Computed values

Calculations on monoclinic ordered Hf0.5Ti0.5Pd2O6 in C2/m with GGA-PBEsol yield an energy of mixing ΔE_mix (reference states: TiPd2O6 and HfPd2O6, both in space group P-31m) of 7.967 meV/atom.